{"compound": "low-density amorphous structure of InGaZnO4 at 4.75 grams per cubic centimetre", "system": "9 O atoms (those within 4 Å of the defect) at interstitial H (charge -1; as H on metal; nearest metals Zn at 1.6 Å, In at 2.5 Å, Zn at 2.7 Å, Zn at 3.0 Å and In at 3.1 Å)", "method": "r2SCAN", "remark": "not checked against measurements; a learned potential made the glass; usually not the lowest form at this charge; includes a lasting rearrangement of the glass; without the cell's charged background, about 0.2 eV higher per unit of positive charge", "average initial-state O 1s core-level binding energy shift relative to the same atoms in the defect-free structure [eV]": -0.10}